Simulation summary

Formula & Symmetry & Functional & Remark & Alloy formation enthalpy from the R3m parent compounds BiSb and BiAs [meV per atom] \\
\hline
ordered BiSb$_{0.25}$As$_{0.75}$ & R3m, No. 160 & PW91 & doubtful: it includes the strain energy of another functional's geometry & 21.92 \\